DFT results

formula & symmetry & theory & result & lab value \\
\hline
tetragonal Rh4Sc5Lu & P4/mmm & DFT (r2SCAN) & volumetric mass density 7.20 g/cc; formation energy with respect to competing phases 51 meV per atom; cohesive energy 5.44 eV per atom; DOS(E_F) 0.66 per eV per atom & - \\
rock-salt holmium phosphide & - & DFT (r2SCAN) & volumetric mass density 7.27 g/cc; formation energy with respect to competing phases -275 meV per atom; DOS(E_F) 0.08 per eV per atom & density = 7.304 g/cm³ (X-ray) \\
hexagonal Sc2YSbTe2 & P63/mmc & DFT (r2SCAN) & volumetric mass density 5.71 g/cc; cohesive energy 4.55 eV per atom; DOS(E_F) 0.46 per eV per atom & - \\
orthorhombic PdKRbTe2 & Cmc21 & DFT-PBE & volumetric mass density 4.32 g/cc; formation energy with respect to competing phases 31 meV per atom; cohesive energy 2.82 eV per atom & - \\
rhombohedral Bi2LiK4 & R-3m & DFT-PBE & volumetric mass density 3.39 g/cc; formation energy with respect to competing phases 55 meV per atom; cohesive energy 1.81 eV per atom; DOS(E_F) 0.14 per eV per atom & - \\
tetradymite-type Sb2Te2Se & - & vdW-DF3-opt2 & volumetric mass density 6.25 g/cc; DOS(E_F) 0.002 per eV per atom & - \\
orthorhombic AgNaTe & Pnma & r2SCAN+rVV10 & volumetric mass density 5.80 g/cc; formation energy with respect to competing phases -31 meV per atom; cohesive energy 2.90 eV per atom & - \\
tetragonal niobium dioxyfluoride & P4/mmm & DFT (r2SCAN) & volumetric mass density 3.94 g/cc; cohesive energy 6.19 eV per atom & NbO2F (cubic, Pm-3m): density = 4 g/cm³ (298 K) \\